DFT results

UIrS4 [P2/m] was studied in r²SCAN+rVV10, where its single-layer ionisation potential equals 6.04 eV, its electron affinity of the monolayer equals 5.28 eV, its layer height h from lowest to highest nucleus equals 3.05 Å and its strain ε of the layer when freed from the bulk equals 0.0 %.